Computed values

monoclinic HfO₂, defect pair of lanthanum replacing hafnium and magnesium replacing hafnium by HSE06 (remark: the host may rearrange around La_Hf–Mg_Hf(0)) → total magnetic moment in charge state 0 1 μ_B